Computed values

With r²SCAN with spin–orbit coupling, we obtain for trigonal NaLi₂YAs₂ (P-3m1, no. 164) a valence split off energy of 0.30 eV, a valence spin splitting of 0.00 meV, a valence spin splitting coefficient α of 0.00 eV Å, a conduction spin splitting of 0.00 meV and a conduction spin splitting coefficient α of 0.00 eV Å.

Calculations on monoclinic KPO₃NH₃ (P2₁/c, no. 14) with r²SCAN yield an elastic constant (C11) of 69.5 GPa, an elastic constant (C12) of 23.9 GPa, an elastic constant (C13) of 26.7 GPa, an elastic constant (C22) of 37.4 GPa, an elastic constant (C23) of 24.2 GPa and an elastic constant (C33) of 54.3 GPa.